Simulation summary

Zr6O2N (space group Pnnm), (001) slab by r2SCAN meta-GGA -> surface energy γ 1.82 J/m²